DFT results

Formula & Symmetry & Case & Functional & Result \\
\hline
C11H7AuIN & P-1 & 197Au Mössbauer spectrum & r²SCAN+rVV10 & quadrupole splitting (Au) -6.67 mm/s; field gradient Vzz (Au) -62.8 ×10²¹ V/m²; field gradient's asymmetry (Au) 0.05 \\
Fr$_3$AuCl$_2$ & Immm & 197Au Mössbauer spectrum & r²SCAN+rVV10 & quadrupole splitting (Au) 0.08 mm/s; field gradient Vzz (Au) 0.74 ×10²¹ V/m²; field gradient's asymmetry (Au) 0.21 \\
AuSbTe$_2$ & R$\bar{3}$m & 197Au Mössbauer spectrum & r²SCAN+rVV10 & quadrupole splitting (Au) 0.22 mm/s; field gradient Vzz (Au) 2.10 ×10²¹ V/m²; field gradient's asymmetry (Au) 0.00 \\
YAu$_2$Si & Cmcm & 197Au Mössbauer spectrum & r²SCAN & quadrupole splitting (Au) -1.12 mm/s; field gradient Vzz (Au) -9.31 ×10²¹ V/m²; field gradient's asymmetry (Au) 0.94 \\
Ca$_4$Mg$_3$Ir$_2$ & C2/m & 193Ir Mössbauer spectrum & r²SCAN & quadrupole splitting (Ir) -1.96 mm/s; field gradient Vzz (Ir) -11.1 ×10²¹ V/m²; field gradient's asymmetry (Ir) 0.94 \\
Ir$_2$MoSi & P4/mmm & 193Ir Mössbauer spectrum & r²SCAN & quadrupole splitting (Ir) -0.20 mm/s; field gradient Vzz (Ir) -1.27 ×10²¹ V/m²; field gradient's asymmetry (Ir) 0.00 \\
Ca$_5$AuSn$_4$ & P4/mmm & 197Au Mössbauer spectrum & r²SCAN & quadrupole splitting (Au) 1.51 mm/s; field gradient Vzz (Au) 14.2 ×10²¹ V/m²; field gradient's asymmetry (Au) 0.00 \\
Cr$_2$MnAuN & Pmm2 & 197Au Mössbauer spectrum & r²SCAN & quadrupole splitting (Au) 0.65 mm/s; field gradient Vzz (Au) 5.34 ×10²¹ V/m²; field gradient's asymmetry (Au) 0.98 \\
tetragonal HfZr₂AuN & P4/mmm, tetragonal & 197Au Mössbauer effect & r²SCAN & quadrupole splitting (Au) -0.39 mm/s; field gradient Vzz (Au) -3.70 ×10²¹ V/m²; field gradient's asymmetry (Au) 0.00 \\
Ni$_5$AuAl$_6$ & Cmmm & 197Au Mössbauer spectrum & r²SCAN & quadrupole splitting (Au) -0.24 mm/s; field gradient Vzz (Au) -2.19 ×10²¹ V/m²; field gradient's asymmetry (Au) 0.50 \\
CaAuIn & P63/mmc & 197Au Mössbauer spectrum & r²SCAN & quadrupole splitting (Au) 3.50 mm/s; field gradient Vzz (Au) 33.0 ×10²¹ V/m²; field gradient's asymmetry (Au) 0.00 \\
Y3NiAu & C2/m & 197Au Mössbauer spectrum & r²SCAN & quadrupole splitting (Au) -1.10 mm/s; field gradient Vzz (Au) -9.89 ×10²¹ V/m²; field gradient's asymmetry (Au) 0.53 \\
IrBiP & P2$_1$/c & 193Ir Mössbauer spectrum & r²SCAN & quadrupole splitting (Ir) 1.87 mm/s; field gradient Vzz (Ir) 11.5 ×10²¹ V/m²; field gradient's asymmetry (Ir) 0.58 \\
IrPSe & P21/c & 193Ir Mössbauer spectrum & r²SCAN & quadrupole splitting (Ir) 1.45 mm/s; field gradient Vzz (Ir) 9.24 ×10²¹ V/m²; field gradient's asymmetry (Ir) 0.33 \\
orthorhombic Ba₄AuN & Cmcm, orthorhombic & 197Au Mössbauer effect & r²SCAN & quadrupole splitting (Au) 1.12 mm/s; field gradient Vzz (Au) 10.1 ×10²¹ V/m²; field gradient's asymmetry (Au) 0.53 \\
Fe$_5$Ni$_6$Ir & Immm & 193Ir Mössbauer spectrum & r²SCAN & quadrupole splitting (Ir) 0.48 mm/s; field gradient Vzz (Ir) 3.13 ×10²¹ V/m²; field gradient's asymmetry (Ir) 0.06 \\
BaMg$_2$IrGe & P4/mmm & 193Ir Mössbauer spectrum & r²SCAN & quadrupole splitting (Ir) -0.71 mm/s; field gradient Vzz (Ir) -4.62 ×10²¹ V/m²; field gradient's asymmetry (Ir) 0.00 \\
Ba$_2$Au$_2$In$_3$ & C2/m & 197Au Mössbauer spectrum & r²SCAN & quadrupole splitting (Au) 1.74 mm/s; field gradient Vzz (Au) 16.2 ×10²¹ V/m²; field gradient's asymmetry (Au) 0.28 \\
CaNiIrGa2 & I-4m2 & 193Ir Mössbauer spectrum & r²SCAN & quadrupole splitting (Ir) 0.43 mm/s; field gradient Vzz (Ir) 2.80 ×10²¹ V/m²; field gradient's asymmetry (Ir) 0.00 \\
Na5IrO6 & C2/m & 193Ir Mössbauer spectrum & r²SCAN & quadrupole splitting (Ir) 0.98 mm/s; field gradient Vzz (Ir) 6.31 ×10²¹ V/m²; field gradient's asymmetry (Ir) 0.20 \\
Li$_4$GeIrO$_6$ & C2 & 193Ir Mössbauer spectrum & r²SCAN & quadrupole splitting (Ir) -4.73 mm/s; field gradient Vzz (Ir) -30.3 ×10²¹ V/m²; field gradient's asymmetry (Ir) 0.26 \\
Mg$_2$IrP & Amm2 & 193Ir Mössbauer spectrum & r²SCAN & quadrupole splitting (Ir) -2.75 mm/s; field gradient Vzz (Ir) -16.9 ×10²¹ V/m²; field gradient's asymmetry (Ir) 0.59 \\
NiIr$_4$CuGa$_2$ & P4/mmm & 193Ir Mössbauer spectrum & r²SCAN & quadrupole splitting (Ir) 0.58 mm/s; field gradient Vzz (Ir) 3.56 ×10²¹ V/m²; field gradient's asymmetry (Ir) 0.57 \\
Ni6IrCu2 & C2/m & 193Ir Mössbauer spectrum & r²SCAN & quadrupole splitting (Ir) -0.32 mm/s; field gradient Vzz (Ir) -2.09 ×10²¹ V/m²; field gradient's asymmetry (Ir) 0.17 \\